First-principles data

| compound | system | theory | remark | result |
|---|---|---|---|---|
| elementary step Mo(C6H6)(CO)3* → Mo(C6H6)(CO)2* + CO* on Mo(110) at an O precoverage of 11.4 nm⁻² | A = 1.75 nm² | harmonic transition-state theory on RPBE//rev-vdW-DF2 | the layer rearranges into a higher form than its reference, and a lower one may exist; the layer has a lower arrangement that the search missed | log10 of the reverse reaction rate per site in s⁻¹ at unit coverages and 300 °C 1.4 |
| otherwise H-covered Si(001)-2×1 | reaction Si2H6(g) → SiH3* + SiH3* (dissociative adsorption; SiH3 goes to the P atom and SiH3 to the Si atom) at the two atoms of one dimer (bare Si and bare P), 2.36 nm² cell | r2SCAN+rVV10 | - | ZPE contribution to the surface reaction barrier Ea, referenced to the adsorbed reactant -0.06 eV; change in the transition-state energy on including ZPE, versus separated reactants -0.03 eV; ZPE correction to the adsorption energy of the unreacted adsorbed state 0.03 eV; ΔZPE of reaction (separated reactants → product) 0.05 eV |
| gas-phase oxygen transfer Rh(acac)(CO) + N2O → RhO(acac)(CO) + N2 | acac: acetylacetonate | ωB97X-D3(BJ) | - | length of the new rhodium–oxygen bond in the first reaction product 1.75 Å; Mayer bond order between the newly bonded Rh and O atoms in the first product 1.55; first product's Hirshfeld charge on rhodium 0.39 e |
| amorphous 1:4:1 indium-gallium-zinc oxide | Ga atom (bonded to 4 O; 3.41 Å from the defect) at an O vacancy holding two H (charge 0; as two H on metals; the missing O was bonded to 3 Ga; nearest metals Ga at 1.8 Å, Ga at 2.0 Å, Ga at 2.4 Å, Ga at 2.8 Å and Zn at 3.2 Å) | LAK on r2SCAN geometries | such values missed their lab check; a learned potential made the glass | gallium-71 quadrupolar coupling C_Q -10.2 MHz |